DFT results

- LaInSe₃ (Pnma, no. 62): r²SCAN+rVV10 volume 28.1 Å³/atom
- La₅Ni₂As (P2₁/c, no. 14): DFT (r2SCAN) energy of formation -0.58 eV/atom